Calculated properties

At the RPBE ΔSCF on r²SCAN+rVV10 geometries level, a surface Ta atom (bonded to 5 N, and to O of the adsorbate; 0.4 Å below the adsorbate-free surface's top heavy atom) beside intact adsorbed OH on bare cubic TaN(100), distorted (coverage 0.65 per nm²) (remark: its lab check passed, but had no case like this; the thin slab distorts; the surface is metastable, as it has a lower form; the slab is probably too thin, so it may be 0.4 eV off; its calibration, in a metal, may not carry over) shows a Ta 4f7/2 binding energy (referenced to the Fermi level, calibrated to one measured line) of 24.10 eV.
At the PBEsol ΔSCF on r²SCAN+rVV10 geometries level, a surface Ta atom (bonded to H and 10 Ta; level with the adsorbate-free surface's top heavy atom) beside reacted AlMe2Cl (split into C2H5Al (on Ta), H (on Ta) and Cl (on Ta)) on clean Ta(110) surface (coverage 0.81 × 10¹⁴ cm⁻²) (remark: its lab check passed, but had no case like this; other products may be lower) shows a Ta 4f7/2 binding energy (referenced to the Fermi level, calibrated to one measured line) of 21.84 eV and a XPS chemical shift of Ta 4f7/2 from the substrate component of 0.28 eV.